Computed values

Formula & System & Method & Remark & (+1/0) charge transition level above the a-Al₂O₃ VBM [eV] \\
\hline
an O vacancy with added NH near the interface of amorphous Al2O3 on amorphous SiO2 & 0.6 Å into the amorphous Al2O3 from interface 1 & HISS & one site in one model; the same calculation in HSE06 missed its lab check & 1.84 \\